At the r2SCAN level, MgRh₄Al₃ (#141) shows a calculated bandgap energy of 0.00 eV. At the WC level, D022 NbNi₃ (+1.5% biaxial strain in the (001) plane) shows a calculated bandgap energy of 0.00 eV. At the HSE06+D3 level, CClN (#44) shows a calculated bandgap energy of 7.05 eV. According to r2SCAN+D3(BJ), WMo₃Se₈ (#187) (-1% biaxial strain in the (0001) plane) has a calculated bandgap energy of 1.00 eV. According to SCAN, Sc₅FeAg₄ (#123) has a calculated bandgap energy of 0.00 eV. According to WC, V₂Cr₂C₃ (#12) has a calculated bandgap energy of 0.00 eV. According to vdW-DF-cx, VTe (#63) (on the lattice of VSe) has a calculated bandgap energy of 0.00 eV. According to rSCAN, CsHg₂P (#141) has a calculated bandgap energy of 0.00 eV. At the M06-SX level, W₂MoSe₃STe₂ (#1) (P1 order with 46% unlike pairs) shows a calculated bandgap energy of 1.52 eV. At the PBEsol+D3(BJ) level, Ba₂LuBiO₆ (#148) shows a calculated bandgap energy of 1.48 eV. At the r2SCAN+D3(BJ) level, GaAlSe₃ (#36) (-1.2% biaxial strain in the (010) plane) shows a calculated bandgap energy of 2.27 eV. At the HSE06 level, La₂GaO₂ (#139) shows a calculated bandgap energy of 0.00 eV. At the HSE06 level, Cd₃Zn₂STe₄ (#8) (at 1 GPa) shows a calculated bandgap energy of 1.65 eV. According to SOGGA, MgCdSe₂ (#38) (+1% biaxial strain in the (100) plane) has a calculated bandgap energy of 1.43 eV. At the GW (G₀W₀@PBE) level, Cs2PdS2 (Cmc21) (-2.4% biaxial strain in the (100) plane) shows a calculated bandgap energy of 2.18 eV. At the PBEsol level, TiNbV₂N₄ (#123) (on the lattice of ZrNbV2N4) shows a calculated bandgap energy of 0.00 eV. At the r2SCAN-L level, NiCuCl₆ (#148) shows a calculated bandgap energy of 0.00 eV. According to HSE06, Ti2CoNiSi2 (R3m) (+1% biaxial strain in the (0001) plane) has a calculated bandgap energy of 0.00 eV. At the HSE06 level, Ru₂Co₃PtAl₆ (#123) shows a calculated bandgap energy of 0.00 eV. According to HISS, ZrTaNb₆ (#38) has a calculated bandgap energy of 0.00 eV. At the evGW0@PBEsol level, InGa₄PAs₄ (#160) (at 2 GPa) shows a calculated bandgap energy of 1.18 eV. At the r2SCAN level, MoSi2-type Au₂Al shows a calculated bandgap energy of 0.00 eV. As measured, Au2Al (phase not stated) has a band gap of 0 eV (metallic, no gap). At the PBEsol level, LaNiNb₂O₇Br (#123) shows a calculated bandgap energy of 0.00 eV. At the MS0 level, NbVBr₆ (#162) shows a calculated bandgap energy of 0.42 eV.